Simulation summary

HSE06 predicts that Si in an interstitial position in rhombohedral AlLaO3 (each chemical potential set to the energy per atom of the pure element) (remark: a lower state may be missing; not checked against measurements) has a formation energy for E_F in the middle of the band gap of 4.73 eV, a most stable charge state with the Fermi level at midgap of 4 e, an E_f(q = +4, E_F = E_VBM) of -6.23 eV, an E_f(q = +2, E_F = E_VBM) of 0.66 eV, an E_f(q = +1, E_F = E_VBM) of 4.98 eV and an E_f(q = 0, E_F = E_VBM) of 9.39 eV.